{"compound": "CuNbRu₂Ta₂", "space_group": "P4mm", "method": "PBEsol", "ΔEf [eV/atom]": -0.12}
{"compound": "HfSSe", "space_group": "C2/m", "method": "DD-r2SCANH", "calculated direct band gap [eV]": 1.613}